Calculated properties

## tetragonal Ba$_2$ZnN$_2$ (I4/mmm, No. 139), -1% biaxial strain in the (100) plane
PBEsol+D3 results
calculated smallest direct gap: 0.360 eV

## tetragonal BaPbSn$_2$O$_6$ (I4mm, No. 107)
PBEsol results
remark: doubtful
calculated band gap: 1.01 eV